Simulation summary

[LAK on r2SCAN geometries] am-InGaZnO₄, In atom (bonded to 6 O; 3.91 Å from the defect) (the lower in coupling of 2 such) at an O vacancy holding one H (charge -1; as H on metal; the missing O was bonded to 2 In and 2 Zn; nearest metals In at 2.0 Å, Zn at 2.0 Å, In at 2.5 Å, Zn at 2.8 Å and Ga at 3.6 Å) (remark: such values missed their lab check, which had only other elements; a learned potential made the glass; it may ionize in a larger cell; metals trap two of the electrons, and in HSE06 such forms are almost never as stable as charge +1; the sign means little, as η is near 1): ¹¹⁵In NMR quadrupolar coupling parameter C_Q = 105 MHz